Calculated properties

DFT (PBEsol) gives Co hopping along the Rh/TiN coincidence interface (Rh(111) ∥ TiN(111), Ti-terminated) (16:13 supercell match, relative rotation 13.9°, with the strain (-0.4% and -0.4%) applied to TiN) (remark: the same calculation in r2SCAN missed its lab check; an idealized interface) an energy of the substitutional Co above the most stable state of Co there of 0.00 eV and an energy of the pair of substitutional Co and a vacancy on Rh sites above the most stable state of Co there of 1.54 eV.

r2SCAN meta-GGA predicts that Co diffusion along the coincidence interface of Cu(001) with TiN(001) (matched at 13:9 surface cells, rotated by 33.7°, TiN strained by 1.5% and 1.5%) (remark: this method missed its lab check; an idealized interface) has an energy of the substitutional Co above the most stable state of Co there of 0.00 eV and an energy of the pair of substitutional Co and a vacancy on Cu sites above the most stable state of Co there of 0.29 eV.